First-principles data

With DD-RSH-CAM, we obtain for cerium on the zirconium site in baddeleyite (zirconium oxide) (remark: less sure for a partly filled d or f shell; the carriers may be the host's own; a charge may not be stable; not checked against measurements) a transition level (2+/0) above E_v of 1.23 eV and a transition level (2+/0) below E_c of 5.06 eV.
Calculations on phosphorus in an interstitial position in 3R-molybdenum(IV) sulfide with G0W0 from r²SCAN + r²SCAN+rVV10 relaxation energies (remark: a lower state may be missing; not converged with the cell's size; not checked against measurements) yield an acceptor level (0/1-) above E_v of 0.17 eV.
Calculations on Li on Ga's site in beta-Ga2O3 (C2/m) (on the Ga site with 4 O neighbours at a mean 1.84 Å, net spin 3 μB at charge +1 and 2 μB at charge 0, in a metastable form at charge 0) with DD-r²SCAN (remark: the spin is unsure) yield a donor level (1+/0) above E_v of 1.93 eV and a donor level (1+/0) below E_c of 3.61 eV.
Calculations on a vacancy of Se beside a vacancy of Se in the same plane in free-standing monolayer 1T-ZrSe2 with r²SCAN+rVV10 with spin–orbit coupling (remark: a shallow level, mostly set by the cell's size; depends on the cell's size; such values missed their lab check) yield a donor level (1+/0) above E_v of 0.53 eV, a donor level (1+/0) below E_c of 0.16 eV and a vacuum-referenced (+1/0) charge transition level of -5.30 eV.